Calculated properties

Si0.5Ge0.5(100), with OH on each dimer's Si and H on its Ge, on alternate sides of the row, etch step (*Ge)(*GeH)(*Si)Si(OH) + HF(g) + HF(g) → (*Ge)(*Si)SiF(OH) + *GeH2 + HF(g) (HF breaking the Si-Ge dimer bond, with a second HF as the proton's relay), at the Si that starts bonded to O at 1.66, Si at 2.36, Ge at 2.40 and Ge at 2.46 Å, whose 2.46 Å bond breaks, 1.22 nm² cell / RPBE//r2SCAN+rVV10 (remark: not checked against measurements; one random arrangement of the alloy) / coadsorption energy E_coads of both reactant molecules (negative = bound) -0.70 eV
SiO2(101) (α-cristobalite, 4.9 single silanols/nm²), reaction O-W(NtBu)2(NMe2)* + H2O + H2O → O-W(NtBu)2(OH)* + HNMe2 + H2O (co-reactant's ligand exchange; following O-H* + W(NtBu)2(NMe2)2 → O-W(NtBu)2(NMe2)* + HNMe2; the grafted W is bonded to one O of the surface), 1.63 nm² cell / HSE06-D3(BJ)//r2SCAN+rVV10 (remark: not checked against measurements) / coadsorption energy of the two molecules before reaction (negative when bound) -0.54 eV / reaction energy from separated reactants to separated products 0.17 eV / reaction energy from separated reactants to separated products at the most favorable site found 0.02 eV / relative energy of the adsorbed product state before desorption (separated reactants = 0) -1.23 eV / desorption energy of both gaseous products 1.40 eV
a-Si3N4 surface at coverages of 4.3 nm⁻² for NH2 and 4.3 nm⁻² for NH, etch step (*N)Si(OH)3 + H2O(g) + H2O(g) → *NH + H2O(g) + Si(OH)4(g) (H2O breaking the last Si-N back bond, with a second H2O as the proton's relay; once the site has reacted with 2 H2O), at the Si that starts bonded to O at 1.63, O at 1.64, O at 1.64 and N at 1.71 Å, whose 1.71 Å bond breaks, 1.16 nm² cell / RPBE//r2SCAN+rVV10 (remark: not checked against measurements; one patch of a glass that a learned potential made; one site of one small amorphous model; the surface is metastable, as it has a lower form) / coadsorption energy E_coads of both reactant molecules (negative = bound) -0.21 eV